DFT results

| Formula | Case | Functional | Remark | Electron-impact ionization rate coefficient (Maxwellian electrons, kT = 2 eV) [m³/s] | Electron-impact ionization rate coefficient (Maxwellian electrons, kT = 3 eV) [m³/s] | Electron-impact ionization rate coefficient (Maxwellian electrons, kT = 5 eV) [m³/s] | Electron-impact ionization rate coefficient (Maxwellian electrons, kT = 10 eV) [m³/s] |
|---|---|---|---|---|---|---|---|
| gaseous GeH(CF3) | name: hydrido(trifluoromethyl)germanium | binary-encounter-Bethe (BEB) theory on Hartree-Fock orbitals with an ωB97M-V threshold | not checked against measurements | 1.7e-16 | 1.3e-15 | 8.3e-15 | 4.5e-14 |
| gaseous InMeCl2 | name: dichloro(methyl)indium | binary-encounter-Bethe (BEB) theory on Hartree-Fock orbitals with an ωB97M-V threshold | not checked against measurements | 2.1e-16 | 2.1e-15 | 1.6e-14 | 8.6e-14 |
| gaseous Zn(dmae)2 | name: bis(2-dimethylaminoethoxo)zinc | binary-encounter-Bethe (BEB) theory on Hartree-Fock orbitals with an ωB97M-V threshold | not checked against measurements | 6.1e-16 | 4.8e-15 | 3.2e-14 | 1.8e-13 |
| gaseous Mg(NH2)(NEt2) | name: amido(diethylamido)magnesium | binary-encounter-Bethe (BEB) theory on Hartree-Fock orbitals with an ωB97M-V threshold | not checked against measurements | 9.1e-16 | 5.3e-15 | 2.9e-14 | 1.4e-13 |